rev-vdW-DF2 predicts that H$_2$O* + I* -> HI* + OH* on Al/Ni-terminated NiAl (110) (remark: this method missed its lab check) has an activation barrier with respect to the separately adsorbed reactants of 1.19 eV. rev-vdW-DF2 gives the reaction Ir(MeCp)(chd)* + O* → Ir(cyclo[CH2CHCHCHCHCH])(MeCp)* + OH* on Ir(111) precovered with 5.0 O per nm² (1.61 nm² cell, chd: 1,3-cyclohexadiene) (remark: this method missed its lab check on clean surfaces' barriers) an activation barrier with respect to the separately adsorbed reactants of 1.13 eV. rev-vdW-DF2 predicts that the conversion of adsorbed CH$_3$CH$_2$OH and adsorbed fluorine into adsorbed CH$_3$CH$_2$O and adsorbed HF on W(110) (remark: this method missed its lab check; a lower minimum lies just before the saddle) has an activation barrier with respect to the separately adsorbed reactants of 0.35 eV. rev-vdW-DF2 predicts that the elementary step NH$_3$(ads) + Cl(ads) → NH$_2$(ads) + HCl(ads) on the Si-terminated (111) surface of NiSi$_2$ (remark: this method missed its lab check; a lower minimum lies just before the saddle; the top lies below the separated reactants or products) has an activation barrier with respect to the separately adsorbed reactants of 1.08 eV. rev-vdW-DF2 predicts that the reaction MoHO2Cl* + H* → MoO2Cl* + H2* on Mo(110) (remark: this method missed its lab check) has an activation barrier with respect to the separately adsorbed reactants of 1.24 eV. optB88-vdW//rev-vdW-DF2 gives the reaction Rh(chd)* + O* → Rh* + cyclo[CH(O)CH2CH2CHCHCH]* on Rh(111) (chd: 1,3-cyclohexadiene) (remark: the same calculation in rev-vdW-DF2 missed its lab check; the saddle is only one stage's, and another may be higher; DFT didn't follow the whole path) an activation barrier with respect to the separately adsorbed reactants of 1.69 eV. r²SCAN+rVV10//rev-vdW-DF2 predicts that the reaction RuCp2* + O* → Ru(cyclo[CCHCHCHCH])(Cp)* + OH* on Ru(10-11) (remark: the same calculation in rev-vdW-DF2 missed its lab check) has an activation barrier with respect to the separately adsorbed reactants of 1.08 eV. RPBE//rev-vdW-DF2 predicts that the reaction AlBr* + H* → Al* + HBr* on Al/Sc-terminated Al$_3$Sc(111) (remark: only an estimate, as no saddle converged; the top lies below the separated reactants or products) has an activation barrier with respect to the separately adsorbed reactants of 1.83 eV. RPBE//rev-vdW-DF2 predicts that the reaction Mo(NH2)F5* + H* → Mo(NH2)F4* + HF* on Mo/N-terminated β-Mo2N(001) has an activation barrier with respect to the separately adsorbed reactants of 1.44 eV. RPBE//rev-vdW-DF2 predicts that the reaction SiN(CH3)2* + H* → HN(CH3)2* + Si* on Si-terminated MnP-type RhSi(011) (axes b < a < c) (remark: only an estimate, as no saddle converged) has an activation barrier with respect to the separately adsorbed reactants of 0.64 eV. r²SCAN+rVV10//rev-vdW-DF2 predicts that the reaction MoO2Br2* + SiH3* → MoO2Br* + SiH3Br* on Si-terminated tetragonal MoSi2(112) (remark: the same calculation in rev-vdW-DF2 missed its lab check) has an activation barrier with respect to the separately adsorbed reactants of 1.10 eV. optB88-vdW//rev-vdW-DF2 gives the reaction CoCp(CO)2* + O* → CoCp(CO)* + CO2* on Co(0001) (remark: the same calculation in rev-vdW-DF2 missed its lab check; only an estimate, as no saddle converged) an activation barrier with respect to the separately adsorbed reactants of 0.89 eV. r²SCAN+rVV10//rev-vdW-DF2 predicts that AlI + H → Al + HI (all species adsorbed on Al-terminated Al$_3$Ti(110)) (remark: the same calculation in rev-vdW-DF2 missed its lab check; only an estimate, as no saddle converged) has an activation barrier with respect to the separately adsorbed reactants of 2.23 eV. RPBE//rev-vdW-DF2 gives the reaction NH* + O* → OH* + N* on Si-terminated NbSi2(10-12) (remark: the surface itself rearranges) an activation barrier with respect to the separately adsorbed reactants of 1.02 eV. r²SCAN+rVV10//rev-vdW-DF2 gives the conversion of adsorbed CH$_3$C and adsorbed oxygen into adsorbed CH$_2$C and adsorbed OH on Ni(111) (remark: the same calculation in rev-vdW-DF2 missed its lab check) an activation barrier with respect to the separately adsorbed reactants of 1.22 eV. RPBE//rev-vdW-DF2 predicts that the reaction H2* + Br* → HBr* + H* on Si-terminated C54-TiSi2(111) (remark: DFT didn't follow the whole path) has an activation barrier with respect to the separately adsorbed reactants of 0.97 eV.